DFT results

## Ge6Si5C3 (No. 8), substitutional B impurity at the C site (B_C) (next to 4 Ge), 1 out of 6
r2SCAN+SOC results
remark: doubtful: it includes the strain energy of another functional's geometry
substitution energy E_sub: -1.04 eV

## Fe2NiB2 (No. 127), substitutional Li impurity at the Ni site (Li_Ni), 1 out of 8
r2SCAN meta-GGA results
remark: doubtful: it includes the strain energy of another functional's geometry
substitution energy E_sub: 0.84 eV

## Pb6SnTe7 (No. 148), substitutional Cl impurity at the Te site (Cl_Te) (next to 5 Pb and 1 Sn), 1 out of 14
PET-MAD-S 1.6 (machine-learned potential) results
substitution energy E_sub: -0.67 eV

## Zr2FePtSb2 (No. 122), substitutional Ru impurity at the Fe site (Ru_Fe), 1 out of 4
MACE-MPA-0+D3(BJ) (machine-learned potential) results
substitution energy E_sub: -0.51 eV